Y3AlN [Pm-3m], Si substituting for Al, 1 in 8 by DFT (r2SCAN) -> energy of substitution -0.01 eV
HfNiAl [P-62m], Au substituting for Ni (6-fold site), 1 in 9 by MACE-MPA-0 (machine-learned potential) (remark: doubtful: it relaxed to a cell whose proportions differ from the given one's by over 8%) -> energy of substitution 0.74 eV
Ga8Te4Se3S [P1], I incorporated on the Se sublattice (I_Se) (site 2 of 3), 1 in every 6 substituted by SevenNet-l3i5+D3(BJ) (machine-learned potential) -> energy of substitution 0.20 eV
tantalum pentoxide [Cmmm], Ru incorporated on the Ta sublattice (Ru_Ta), 1 in every 8 substituted by DFT (r2SCAN) -> energy of substitution 8.04 eV
TiPtS4 [P-3m1], Cl incorporated on the S sublattice (Cl_S) (next to 3 Ti), 1 in every 16 substituted by r2SCAN+D3(BJ) -> energy of substitution -0.55 eV
AuCuSn2 [P3m1], In incorporated on the Sn sublattice (In_Sn) (site 4 of 8), 1 in every 24 substituted by DFT (PBEsol) -> energy of substitution -0.01 eV
Hf2Zr3C2N3 [R3m], P substituting for C (next to 3 Hf and 3 Zr), 1 in 8 by DFT (LDA) (remark: doubtful: it includes the strain energy of another functional's geometry) -> energy of substitution 1.04 eV
Mg9Si5 [P63/m], Ag substituting for Mg (4-fold site), 1 in 18 by rVV10 (remark: doubtful: it includes the strain energy of another functional's geometry) -> energy of substitution 0.37 eV
palladium silicide [Fm-3m], As incorporated on the Si sublattice (As_Si), 1 in every 8 substituted by optB88-vdW (remark: doubtful: it includes the strain energy of another functional's geometry) -> energy of substitution 0.98 eV
CdI2-type hafnium ditelluride, Se incorporated on the Te sublattice (Se_Te), 1 in every 18 substituted by r2SCAN+SOC (remark: doubtful: it includes the strain energy of another functional's geometry) -> energy of substitution -0.79 eV
MgNi4Ga3 [R-3m], Al substituting for Ga (8-fold site), 1 in 12 by hybrid DFT (HSE06) -> energy of substitution -0.51 eV
HfRuCoAl [F-43m], Zn incorporated on the Al sublattice (Zn_Al), 1 in every 8 substituted by hybrid DFT (HSE06) -> energy of substitution 1.84 eV